First-principles data

formula	symmetry	system	method	remark	result
Ru0.75Co0.25	P63/mmc	random alloy	r2SCAN meta-GGA	-	⟨dNN(Ru–Ru)⟩ 2.64 Å; ⟨dNN(Ru–Co)⟩ 2.63 Å; ⟨dNN(Co–Co)⟩ 2.58 Å
CuAlxGa1−xS2 (x = 0.875)	I-42d	randomly substituted solid solution	r2SCAN meta-GGA	-	⟨dNN(Al–S)⟩ 2.26 Å; ⟨dNN(Ga–S)⟩ 2.29 Å
La0.5Sr0.5Pd2Ge2	I4/mmm	random alloy	r2SCAN meta-GGA	-	⟨dNN(La–Pd)⟩ 3.36 Å; ⟨dNN(La–Ge)⟩ 3.44 Å; ⟨dNN(Sr–Pd)⟩ 3.36 Å; ⟨dNN(Sr–Ge)⟩ 3.46 Å
ZrxHf1−xO2 (x = 0.75)	P21/c	randomly substituted solid solution	r2SCAN meta-GGA	-	⟨dNN(Zr–O)⟩ 2.16 Å; ⟨dNN(Hf–O)⟩ 2.15 Å
Cu2ZnGeS3Se	I-42m	random alloy	r2SCAN meta-GGA	-	⟨dNN(Cu–S)⟩ 2.28 Å; ⟨dNN(Cu–Se)⟩ 2.40 Å; ⟨dNN(Zn–S)⟩ 2.36 Å; ⟨dNN(Zn–Se)⟩ 2.45 Å; ⟨dNN(Ge–S)⟩ 2.27 Å; ⟨dNN(Ge–Se)⟩ 2.38 Å
Co0.75Cr0.25Si	P213	random alloy	r2SCAN meta-GGA	-	⟨dNN(Co–Co)⟩ 2.73 Å; ⟨dNN(Co–Cr)⟩ 2.75 Å; ⟨dNN(Co–Si)⟩ 2.38 Å; ⟨dNN(Cr–Cr)⟩ 2.65 Å; ⟨dNN(Cr–Si)⟩ 2.42 Å
(YxDy1−x)2O3 (x = 0.25)	Ia-3	randomly substituted solid solution	r2SCAN meta-GGA	-	⟨dNN(Y–O)⟩ 2.28 Å; ⟨dNN(Dy–O)⟩ 2.28 Å
ZrGe0.25Si0.75O4	I41/a	random alloy	r2SCAN meta-GGA	-	⟨dNN(Ge–O)⟩ 1.76 Å; ⟨dNN(Si–O)⟩ 1.65 Å
GexCr1−xTe (x = 0.867)	R3m	randomly substituted solid solution	r²SCAN+rVV10	-	⟨dNN(Ge–Te)⟩ 2.99 Å; ⟨dNN(Cr–Te)⟩ 2.90 Å
ScS1−xAsx (x = 0.5)	Fm-3m	randomly substituted solid solution	r2SCAN meta-GGA	-	⟨dNN(Sc–S)⟩ 2.67 Å; ⟨dNN(Sc–As)⟩ 2.68 Å
Ge0.367Sn0.633	Fd-3m	random alloy	r2SCAN meta-GGA	-	⟨dNN(Ge–Ge)⟩ 2.53 Å; ⟨dNN(Ge–Sn)⟩ 2.67 Å; ⟨dNN(Sn–Sn)⟩ 2.81 Å
Ir0.492Pt0.508	Fm-3m	random alloy	r2SCAN meta-GGA	-	⟨dNN(Ir–Ir)⟩ 2.73 Å; ⟨dNN(Ir–Pt)⟩ 2.76 Å; ⟨dNN(Pt–Pt)⟩ 2.77 Å
YTixV1−xO3 (x = 0.625)	Pnma	randomly substituted solid solution	r²SCAN+U	-	⟨dNN(Ti–O)⟩ 2.01 Å; ⟨dNN(V–O)⟩ 2.09 Å
Cu3V0.5P1.5O8	P-1	randomly substituted solid solution	r2SCAN meta-GGA	-	⟨dNN(V–O)⟩ 1.72 Å; ⟨dNN(P–O)⟩ 1.55 Å
VxGe1−xO2 (x = 0.125)	P42/mnm	randomly substituted solid solution	r²SCAN+U	-	⟨dNN(V–O)⟩ 1.91 Å; ⟨dNN(Ge–O)⟩ 1.89 Å
NiTixMn1−xO3 (x = 0.5)	R-3	randomly substituted solid solution	r²SCAN+U	-	⟨dNN(Ti–O)⟩ 1.97 Å; ⟨dNN(Mn–O)⟩ 1.91 Å
Nb(Se1−xSx)2 (x = 0.25)	P63/mmc	randomly substituted solid solution	r²SCAN+rVV10	-	⟨dNN(Nb–Se)⟩ 2.61 Å; ⟨dNN(Nb–S)⟩ 2.48 Å
ZrTeSe	P-3m1	randomly substituted solid solution	r²SCAN+rVV10	-	⟨dNN(Zr–Te)⟩ 2.90 Å; ⟨dNN(Zr–Se)⟩ 2.69 Å
BexAg1−xSe (x = 0.933)	F-43m	randomly substituted solid solution	r2SCAN meta-GGA	Its Ag was calculated without spin, though such an ion may have a moment. In our three tests the state with spin was the lower, so these values may be a wrong state's	⟨dNN(Be–Se)⟩ 2.24 Å; ⟨dNN(Ag–Se)⟩ 2.53 Å
CaxMg1−xO (x = 0.369)	Fm-3m	randomly substituted solid solution	r2SCAN meta-GGA	-	⟨dNN(Ca–O)⟩ 2.30 Å; ⟨dNN(Mg–O)⟩ 2.18 Å
Ta2V0.75Co0.25O6	P42/mnm	randomly substituted solid solution	r²SCAN+U	-	⟨dNN(V–O)⟩ 2.12 Å; ⟨dNN(Co–O)⟩ 2.12 Å
WxSn1−xS2 (x = 0.949)	R3m	randomly substituted solid solution	r²SCAN+rVV10	-	⟨dNN(W–S)⟩ 2.41 Å; ⟨dNN(Sn–S)⟩ 2.55 Å
CuGa(Te1−xSex)2 (x = 0.104)	I-42d	randomly substituted solid solution	r²SCAN+rVV10	-	⟨dNN(Cu–Te)⟩ 2.55 Å; ⟨dNN(Cu–Se)⟩ 2.42 Å; ⟨dNN(Ga–Te)⟩ 2.63 Å; ⟨dNN(Ga–Se)⟩ 2.47 Å
CaV0.5Zr0.5O3	Pnma	random alloy	r²SCAN+U	-	⟨dNN(V–O)⟩ 1.96 Å; ⟨dNN(Zr–O)⟩ 2.08 Å